First-principles data

Calculations on a C atom (in C6H18BiClSbSi2; bonded to 3 H and Si; one of 6 alike) of the adsorbed product of the step O-BiCl2* + Sb(SiMe3)3 → O-BiCl(Sb(SiMe3)2)* + SiMe3Cl (earlier: BiCl3 binds at O-H and loses Cl as HCl) on low-cristobalite SiO$_{2}$ (101) facet terminated by single silanols at 4.9/nm² (coverage 0.61 per nm²) with r²SCAN ΔSCF on r²SCAN+rVV10 geometries (remark: not checked against measurements; the product may have lower forms; less sure, as electrons probably drifted into a level that the hole pulls down) yield a core-level C 1s binding-energy shift (relative to C bonded to 3 H and Si in gaseous Sb(SiMe3)3) of -0.10 eV and a final-state (screening) part of the C 1s shift (relative to C bonded to 3 H and Si in gaseous Sb(SiMe3)3) of -0.52 eV.
With HSE06 ΔSCF on r²SCAN+rVV10 geometries, we obtain for a C atom (bonded to O and Co; C-O 1.18 Å, C-Co 1.67 Å) of intact adsorbed CoCp(CO)2 on F-terminated m-HfO$_{2}$($\bar{1}$11) (18.3 F nm⁻²) (coverage 0.76 per nm²) (remark: not checked against measurements; the surface is metastable, as it has a lower form; a bond of the surface opens; less sure, as electrons probably drifted into a level that the hole pulls down) a core-level C 1s binding-energy shift (relative to C bonded to O and Co in gaseous CoCp(CO)2) of 0.23 eV.
Calculations on a C atom (in a molecule with no bond to the surface; bonded to 3 H and C; one of 3 alike) of intact adsorbed (2,4-dimethylpentadienyl)(ethylcyclopentadienyl)ruthenium on hydroxylated α-Al$_{2}$O$_{3}$(0001) surface with 15.3 bridging OH groups per nm² (coverage 0.73 per nm²) with HSE06 ΔSCF on r²SCAN+rVV10 geometries (remark: not checked against measurements) yield a core-level C 1s binding-energy shift (relative to C bonded to 3 H and C in gaseous Ru(EtCp)(dmpd), C-C 1.50 Å) of -0.66 eV.